Relaxed structures from a DFT study of one Br atom on free-standing pristine monolayer 1H-WSe2

They can include metastable forms, forms that only their symmetry keeps from distorting, and reference structures, such as a clean host or a free molecule. Many lattices were held, and may come from another functional. Learned potentials proposed many of the starting structures, and made any amorphous part.

A sheet (1 Br, 54 Se and 27 W atoms, net moment 1 μB), relaxed in r2SCAN+rVV10:
82
Lattice="14.869 8.5846 0 -14.869 8.5846 0 0 0 17" pbc="T T F"
Se -1.649 0.951 5.509
Se 1.648 0.952 5.508
Se -6.612 3.817 5.509
Se -3.306 3.818 5.505
Se 0 3.812 5.514
Se 3.304 3.818 5.505
Se 6.609 3.816 5.51
Se -11.569 6.679 5.514
Se -8.265 6.679 5.512
Se -4.959 6.679 5.51
Se -1.653 6.674 5.513
Se 1.651 6.674 5.512
Se 4.957 6.678 5.509
Se 8.263 6.678 5.512
Se 11.567 6.678 5.515
Se -9.911 9.538 5.505
Se -6.607 9.539 5.511
Se -3.306 9.536 5.511
Se -0.001 9.536 5.509
Se 3.303 9.536 5.509
Se 6.604 9.539 5.509
Se 9.909 9.538 5.504
Se -4.954 12.402 5.513
Se -1.655 12.398 5.506
Se 1.653 12.398 5.504
Se 4.952 12.403 5.511
Se 0 15.266 5.509
W -3.31 1.91 7.162
W 0 1.902 7.18
W 3.308 1.911 7.162
W -8.263 4.77 7.172
W -4.957 4.77 7.17
W -1.652 4.765 7.175
W 1.65 4.765 7.175
W 4.955 4.77 7.17
W 8.26 4.77 7.173
W -13.223 7.634 7.18
W -9.919 7.632 7.175
W -6.611 7.633 7.174
W -3.306 7.629 7.174
W -0.001 7.63 7.173
W 3.304 7.629 7.172
W 6.608 7.633 7.172
W 9.917 7.632 7.175
W 13.222 7.633 7.18
W -8.261 10.491 7.171
W -4.955 10.492 7.174
W -1.654 10.492 7.171
W 1.652 10.492 7.17
W 4.953 10.493 7.172
W 8.259 10.492 7.169
W -0.001 13.348 7.162
W -3.301 13.357 7.176
W 3.3 13.357 7.175
Se -1.652 0.954 8.838
Se 1.652 0.954 8.838
Se -6.609 3.815 8.832
Se -3.307 3.811 8.833
Se -0.001 3.814 8.844
Se 3.305 3.812 8.833
Se 6.607 3.815 8.833
Se -11.567 6.678 8.844
Se -8.264 6.678 8.836
Se -4.959 6.676 8.835
Se -1.653 6.675 8.836
Se 1.652 6.675 8.836
Se 4.957 6.677 8.834
Se 8.261 6.679 8.835
Se 11.565 6.678 8.844
Se -9.917 9.542 8.834
Se -6.609 9.54 8.836
Se -3.304 9.537 8.836
Se 0 9.539 8.834
Se 3.303 9.538 8.834
Se 6.607 9.54 8.834
Se 9.914 9.542 8.833
Se -4.955 12.401 8.836
Se -1.648 12.401 8.834
Se 1.647 12.401 8.833
Se 4.953 12.401 8.835
Se -0.001 15.26 8.838
Br -0.021 0.011 11.496

A sheet (1 Br, 54 Se and 27 W atoms, net moment 1 μB), relaxed in r2SCAN+rVV10:
82
Lattice="14.869 8.5846 0 -14.869 8.5846 0 0 0 17" pbc="T T F"
Se -1.642 0.947 5.525
Se -6.598 3.808 5.525
Se -3.296 3.813 5.519
Se 0.012 3.81 5.521
Se 3.314 3.807 5.526
Se -11.554 6.669 5.526
Se -8.249 6.669 5.524
Se -4.946 6.671 5.524
Se -1.641 6.668 5.526
Se 1.664 6.67 5.524
Se 4.967 6.668 5.524
Se 8.272 6.669 5.526
Se -13.202 9.529 5.518
Se -9.899 9.529 5.523
Se -6.597 9.531 5.525
Se -3.293 9.53 5.525
Se 0.011 9.53 5.524
Se 3.315 9.53 5.525
Se 6.617 9.53 5.523
Se 9.917 9.53 5.518
Se -8.25 12.392 5.524
Se -4.946 12.391 5.524
Se -1.641 12.392 5.526
Se 1.666 12.39 5.523
Se 4.968 12.392 5.523
Se -3.296 15.252 5.521
Se 0.014 15.251 5.518
W 0.025 1.904 7.185
W -4.945 4.765 7.186
W -1.641 4.758 7.187
W 1.661 4.764 7.188
W 4.967 4.761 7.187
W -13.208 7.624 7.186
W -9.9 7.623 7.187
W -6.598 7.622 7.187
W -3.294 7.623 7.188
W 0.012 7.623 7.188
W 3.316 7.622 7.187
W 6.618 7.623 7.187
W 9.926 7.625 7.187
W -11.551 10.48 7.185
W -8.25 10.485 7.187
W -4.945 10.484 7.188
W -1.641 10.484 7.187
W 1.663 10.484 7.187
W 4.967 10.485 7.187
W 8.268 10.482 7.186
W 11.557 10.495 7.181
W -6.598 13.345 7.187
W -3.297 13.347 7.188
W 0.016 13.345 7.185
W 3.316 13.344 7.187
W 6.619 13.346 7.187
W -1.638 16.194 7.185
Se 3.315 3.806 8.848
Se -1.641 6.668 8.849
Se 8.272 6.669 8.849
Se -6.598 9.53 8.85
Se 3.315 9.53 8.849
Se 6.617 9.53 8.85
Se 13.231 9.528 8.793
Se -1.64 12.393 8.849
Se 8.272 12.392 8.848
Se 3.315 15.254 8.849
Se -3.297 3.813 8.851
Se 0.012 3.809 8.853
Se -8.249 6.668 8.85
Se -4.946 6.671 8.851
Se 1.664 6.67 8.851
Se 4.967 6.668 8.85
Se -13.201 9.53 8.852
Se -9.9 9.529 8.85
Se -3.293 9.53 8.851
Se 0.011 9.53 8.851
Se 9.916 9.53 8.851
Se -8.25 12.392 8.85
Se -4.947 12.391 8.851
Se 1.665 12.391 8.85
Se 4.968 12.392 8.85
Se 0.014 15.249 8.852
Se -3.295 15.252 8.853
Br 13.719 9.242 11.482

A sheet (1 Br, 54 Se and 27 W atoms, net moment 1 μB), relaxed in r2SCAN+rVV10:
82
Lattice="14.869 8.5846 0 -14.869 8.5846 0 0 0 17" pbc="T T F"
Se -3.31 3.796 5.512
Se -0.001 3.796 5.519
Se 3.308 3.796 5.511
Se -8.261 6.659 5.515
Se -4.957 6.659 5.518
Se -1.655 6.662 5.515
Se 1.653 6.662 5.515
Se 4.955 6.659 5.518
Se 8.259 6.659 5.515
Se -13.214 9.517 5.509
Se -9.913 9.52 5.517
Se -6.609 9.52 5.516
Se -3.305 9.521 5.517
Se -0.001 9.519 5.52
Se 3.304 9.522 5.517
Se 6.607 9.52 5.515
Se 9.912 9.521 5.517
Se 13.212 9.517 5.509
Se -8.259 12.381 5.515
Se -4.957 12.381 5.516
Se -1.653 12.381 5.515
Se 1.651 12.381 5.515
Se 4.955 12.382 5.516
Se 8.258 12.382 5.515
Se -3.307 15.242 5.513
Se -0.001 15.243 5.515
Se 3.305 15.242 5.513
W -0.001 1.87 7.174
W -4.96 4.749 7.179
W 4.958 4.749 7.179
W -1.67 4.757 7.177
W 1.669 4.757 7.177
W -9.914 7.612 7.178
W -6.61 7.613 7.179
W -3.305 7.615 7.181
W -0.001 7.61 7.182
W 3.303 7.616 7.181
W 6.608 7.613 7.179
W 9.912 7.611 7.177
W -11.569 10.474 7.179
W -8.26 10.475 7.179
W -4.958 10.474 7.179
W -1.654 10.475 7.18
W 1.652 10.475 7.18
W 4.956 10.474 7.179
W 8.258 10.475 7.178
W 11.567 10.474 7.178
W -6.609 13.336 7.178
W -3.305 13.336 7.178
W -0.001 13.336 7.177
W 3.302 13.336 7.178
W 6.608 13.336 7.178
W -1.657 16.197 7.175
W 1.655 16.196 7.175
Se -3.313 3.794 8.846
Se -0.001 3.79 8.78
Se 3.311 3.794 8.846
Se -8.262 6.659 8.842
Se -4.958 6.658 8.842
Se -1.656 6.663 8.846
Se 1.654 6.663 8.846
Se 4.957 6.659 8.842
Se 8.261 6.659 8.841
Se -13.216 9.513 8.844
Se -9.914 9.52 8.841
Se -6.609 9.52 8.843
Se -3.306 9.523 8.844
Se -0.001 9.521 8.843
Se 3.304 9.523 8.844
Se 6.608 9.52 8.842
Se 9.912 9.52 8.84
Se 13.214 9.513 8.844
Se -8.258 12.381 8.842
Se -4.957 12.383 8.841
Se -1.653 12.384 8.841
Se 1.651 12.384 8.842
Se 4.955 12.383 8.841
Se 8.257 12.381 8.842
Se -3.306 15.243 8.841
Se -0.001 15.245 8.838
Se 3.304 15.243 8.841
Br -0.018 3.4 11.491

A sheet (1 Br, 54 Se and 27 W atoms, net moment 1 μB), relaxed in r2SCAN+rVV10:
82
Lattice="14.869 8.5846 0 -14.869 8.5846 0 0 0 17" pbc="T T F"
Se 1.651 0.954 5.51
Se -6.609 3.815 5.512
Se -3.306 3.815 5.513
Se -0.003 3.822 5.504
Se 3.305 3.822 5.503
Se 6.608 3.815 5.512
Se -8.261 6.676 5.513
Se -4.958 6.676 5.511
Se -1.654 6.68 5.511
Se 1.652 6.677 5.513
Se 4.957 6.679 5.511
Se 8.259 6.677 5.512
Se 11.562 6.676 5.513
Se -9.907 9.537 5.503
Se -6.608 9.537 5.509
Se -3.306 9.538 5.511
Se -0.001 9.538 5.511
Se 3.303 9.538 5.512
Se 6.607 9.538 5.513
Se 9.909 9.537 5.512
Se 13.209 9.537 5.505
Se -4.959 12.4 5.511
Se -1.655 12.397 5.51
Se 1.652 12.399 5.514
Se 4.957 12.397 5.511
Se -0.006 15.256 5.504
Se 3.308 15.257 5.504
W -0.017 1.918 7.167
W 3.32 1.918 7.166
W -4.958 4.769 7.174
W -1.652 4.773 7.173
W 1.651 4.766 7.173
W 4.955 4.772 7.173
W 8.259 4.769 7.175
W -9.916 7.632 7.172
W -6.608 7.632 7.174
W -3.307 7.631 7.174
W -0.002 7.632 7.174
W 3.305 7.631 7.175
W 6.608 7.63 7.175
W 9.909 7.631 7.175
W 13.218 7.632 7.173
W -8.259 10.489 7.172
W -4.958 10.492 7.173
W -1.653 10.491 7.174
W 1.651 10.491 7.175
W 4.955 10.492 7.175
W 8.259 10.493 7.175
W 11.561 10.49 7.174
W -3.306 13.352 7.174
W -0.006 13.353 7.173
W 3.308 13.354 7.173
W 6.607 13.352 7.174
W 1.651 16.196 7.167
Se 1.652 0.954 8.767
Se -6.609 3.816 8.838
Se -3.305 3.816 8.835
Se -0.003 3.82 8.838
Se 3.306 3.82 8.838
Se 6.606 3.814 8.835
Se -8.262 6.678 8.835
Se -4.958 6.677 8.837
Se -1.654 6.679 8.837
Se 1.651 6.676 8.835
Se 4.956 6.677 8.838
Se 8.259 6.675 8.839
Se 11.564 6.676 8.836
Se -9.908 9.538 8.837
Se -6.608 9.538 8.837
Se -3.306 9.538 8.836
Se -0.001 9.538 8.838
Se 3.303 9.538 8.838
Se 6.607 9.538 8.837
Se 9.909 9.538 8.839
Se 13.211 9.539 8.838
Se -4.958 12.399 8.837
Se -1.655 12.398 8.837
Se 1.651 12.401 8.835
Se 4.957 12.398 8.838
Se -0.004 15.257 8.838
Se 3.307 15.258 8.838
Br 1.655 0.976 11.497

A sheet (1 Br, 54 Se and 27 W atoms, net moment 1 μB), relaxed in r2SCAN+rVV10:
82
Lattice="14.869 8.5846 0 -14.869 8.5846 0 0 0 17" pbc="T T F"
Se 12.593 9.178 6.405
Se 1.653 6.929 6.743
Se -9.694 9.415 6.742
Se 0.02 4.085 6.817
Se -11.452 6.626 6.805
Se -8.168 6.604 6.828
Se -4.895 6.633 6.841
Se 8.131 6.603 6.813
Se 4.883 6.651 6.834
Se -1.64 6.8 6.806
Se -12.973 9.422 6.817
Se 9.73 9.443 6.839
Se -6.54 9.483 6.826
Se 6.538 9.502 6.825
Se -3.293 9.571 6.825
Se 3.29 9.627 6.826
Se -0.017 9.656 6.828
Se -8.32 12.351 6.834
Se -5.024 12.358 6.824
Se 4.989 12.394 6.826
Se 8.298 12.358 6.829
Se -1.671 12.454 6.828
Se 1.644 12.476 6.84
Se -3.48 15.152 6.838
Se -3.241 3.723 6.894
Se 3.186 3.748 6.909
Se -0.049 15.365 6.894
Br -0.81 1.44 8.502
W 1.317 2.668 8.498
W -4.921 4.715 8.499
W 4.901 4.738 8.497
W -1.664 4.95 8.499
W 1.615 5.197 8.498
W 9.742 7.533 8.499
W -9.791 7.572 8.498
W -6.543 7.58 8.498
W 6.525 7.593 8.498
W 12.972 7.625 8.499
W -3.276 7.676 8.498
W 3.283 7.729 8.498
W 0.009 7.766 8.498
W -11.213 10.247 8.497
W 11.437 10.286 8.5
W -8.187 10.425 8.498
W -4.947 10.473 8.498
W 4.944 10.511 8.498
W 8.163 10.456 8.499
W -1.673 10.561 8.498
W 1.64 10.575 8.498
W -6.684 13.301 8.498
W -3.385 13.288 8.498
W 6.657 13.303 8.498
W -0.03 13.413 8.498
W 3.357 13.357 8.498
W 1.804 16.116 8.498
Se -3.241 3.723 10.104
Se 3.186 3.748 10.086
Se -0.049 15.364 10.103
Se 0.021 4.087 10.179
Se -11.451 6.626 10.191
Se -8.168 6.604 10.168
Se -4.895 6.633 10.156
Se 8.13 6.602 10.183
Se 4.883 6.651 10.161
Se -1.64 6.801 10.191
Se -12.971 9.422 10.179
Se 9.728 9.443 10.159
Se -6.54 9.483 10.169
Se 6.537 9.501 10.172
Se -3.293 9.571 10.171
Se 3.29 9.626 10.17
Se -0.017 9.656 10.168
Se -8.321 12.351 10.16
Se -5.025 12.358 10.171
Se 4.989 12.394 10.17
Se 8.297 12.358 10.168
Se -1.671 12.454 10.168
Se 1.644 12.476 10.156
Se -3.48 15.15 10.159
Se 1.654 6.928 10.253
Se -9.694 9.415 10.253
Se 12.591 9.177 10.595

A sheet (1 Br, 54 Se and 27 W atoms, net moment 1 μB), relaxed in r2SCAN+rVV10:
82
Lattice="14.869 8.5846 0 -14.869 8.5846 0 0 0 17" pbc="T T F"
Se -3.338 9.51 6.418
Se 0.023 9.498 6.426
Se 3.375 9.504 6.446
Se -3.369 15.216 6.447
Se 6.591 3.808 6.507
Se -1.653 6.644 6.51
Se 1.674 6.639 6.518
Se -4.997 6.683 6.461
Se 4.998 6.66 6.488
Se -6.664 9.528 6.465
Se 6.672 9.537 6.512
Se -4.995 12.377 6.461
Se -1.682 12.363 6.453
Se 1.739 12.352 6.481
Se 4.965 12.411 6.523
Se 8.262 12.378 6.537
Se 3.274 3.79 6.601
Se -8.329 6.681 6.551
Se 8.306 6.698 6.55
Se -9.982 9.521 6.605
Se -3.281 3.811 6.654
Se -0.011 3.781 6.706
Se -11.622 6.725 6.67
Se 10.023 9.561 6.675
Se 0.119 15.191 6.705
Se 1.518 0.961 7.002
Se 13.228 9.513 7.016
W -6.627 7.646 8.149
W -3.337 7.646 8.118
W 0.007 7.647 8.137
W 3.352 7.632 8.138
W -1.669 10.432 8.075
W 1.704 10.418 8.098
W -4.981 10.464 8.106
W 0.037 13.124 8.15
W 4.971 4.792 8.188
W -5 4.852 8.181
W 6.62 7.633 8.174
W -8.256 10.485 8.18
W 4.988 10.473 8.151
W 8.27 10.479 8.231
W -6.609 13.33 8.16
W -3.367 13.311 8.155
W 3.339 13.327 8.232
W 6.61 13.343 8.194
W -1.784 15.758 8.237
W 1.665 4.827 8.281
W -1.639 4.863 8.299
W -9.927 7.613 8.292
W 9.964 7.582 8.264
W 3.402 1.982 8.352
W -3.37 2.052 8.465
W 1.746 16.07 8.541
W -0.055 2.239 8.672
Br 14.444 8.593 9.686
Se 8.24 6.639 9.847
Se 4.979 6.701 9.836
Se -4.981 6.758 9.822
Se -1.676 6.829 9.844
Se 1.69 6.799 9.838
Se -6.591 9.539 9.813
Se -3.322 9.538 9.764
Se 0.004 9.544 9.762
Se 3.339 9.515 9.798
Se 1.717 12.22 9.82
Se -4.987 12.328 9.808
Se -1.714 12.253 9.772
Se -8.242 12.402 9.835
Se -6.614 3.832 9.86
Se 3.379 3.936 9.937
Se -3.414 4.094 9.944
Se -8.211 6.66 9.866
Se -9.8 9.544 9.937
Se 6.6 9.522 9.853
Se 4.995 12.341 9.854
Se 9.847 9.505 9.965
Se 0.063 14.666 10.02
Se -3.39 15.102 9.991
Se 0.047 4.201 10.124
Se 3.437 15.131 10.065
Se 1.97 1.15 10.183
Se -1.943 1.833 10.582
